First-principles data

Q: What does r²SCAN give for the Hf-Fe-Pt compound Hf<sub>2</sub>FePt (P4/mmm)?
A: The distance between the nearest hafnium and iron atoms is 2.77 Å and the distance between the nearest hafnium and platinum atoms is 2.85 Å.

Task: estimate the r²SCAN shifted to the HSE06 gap + spin-orbit coupling result for the rubidium scandium hafnium telluride Rb<sub>2</sub>Sc<sub>2</sub>HfTe<sub>6</sub> (C2/m).
Answer: calculated offset of the absorption onset above the band gap 0.59 eV, optical absorption edge at 10 μm⁻¹ (direct transitions only) 1.99 eV, direct absorption coefficient at 589 nm 15 per μm and maximum theoretical PV efficiency for a 0.5-micrometer-thick absorber (direct absorption only) 15.4 %